Computed values

With DFT (PBEsol), we obtain for Li substituting for Ni in RbNiCl3 in P63/mmc (1 in 6) a lattice constant a of 6.850 Å, a lattice constant c of 5.831 Å, a mean distance from the doped site to its 6 nearest neighbours of 2.510 Å and a change in volume per atom of -0.651 %.
With DFT (PBEsol), we obtain for the (100) surface of TiW4 in C2/m (12.8 Å film) a work function of 4.50 eV.
With vdW-DF-cx, we obtain for the (100) face of Li2Sn5 in No. 127 (film 5.1 angstroms in thickness) a calculated band gap of 0.00 eV.
Calculations on a neutral Zr vacancy (VZr) in Al4C5Zr2 in No. 166 (pure-element reservoirs, 33-atom supercell) with DFT (PBEsol) yield a formation energy of 8.79 eV.
With DFT (PBE), we obtain for the (10-10) face of epsilon-tantalum nitride in No. 189 (film 16.5 angstroms in thickness) (remark: doubtful: it includes the strain energy of another functional's geometry) a surface energy of 2.77 J/m².
Calculations on Se substituting for Sb in GaAlSb2 in P-4m2 (1 in 16) with PET-OMat-S (machine-learned potential) yield a substitution energy of -0.52 eV.
With DFT (PBE), we obtain for Al3GaHf8 in No. 89 a density of 10.79 g/cm³, a mean distance to the nearest neighbour of 2.802 Å, a lattice constant a of 6.793 Å, a lattice constant c of 5.263 Å, a mean distance from Ga to its 10 nearest neighbours of 2.837 Å and a mean distance from Al to its 10 nearest neighbours of 2.845 Å.
With optB88-vdW, we obtain for the (010) face of Hf4N5Zr in No. 71 (film 6.8 angstroms in thickness) (remark: doubtful: it includes the strain energy of another functional's geometry) a surface energy of 1.85 J/m².